First-principles data

amorphous In-Ga-Zn oxide (In:Ga:Zn = 2:1:2), O atom (bonded to 2 Ga and 2 Zn; 3.55 Å from the defect) at an O vacancy holding one H (charge -1; as H on metal; the missing O was bonded to 1 In, 1 Ga and 1 Zn; nearest metals Ga at 1.8 Å, Zn at 1.9 Å, Zn at 2.5 Å, In at 2.7 Å and Ga at 3.6 Å)
functional: DFT (r2SCAN)
remark: such values missed their lab check; a learned potential made the glass; it may ionize in a larger cell; metals trap two of the electrons, and in HSE06 such forms are almost never as stable as charge +1; the sign means little, as η is near 1
electric quadrupole coupling constant C_Q of the O-17 nucleus: 2.39 MHz
EFG asymmetry parameter η: 0.97